Simulation summary

rutile TiO₂ with 1 Ti replaced by In and 1 interstitial lithium in a supercell of 16 formula units, lowest arrangement found, stress-free, space group P1, the ideal rutile cell's axes a ≤ b, single domain at 0 K and fixed strain by DFT-PBEsol (remark: the same calculation in r2SCAN+rVV10 missed its lab check; the rutile cell can't hold a distortion that may lower it; undoped rutile TiO2 comes out much too soft) → lowest principal static dielectric constant 108, middle eigenvalue of the static dielectric tensor 190, largest eigenvalue of the static dielectric tensor 225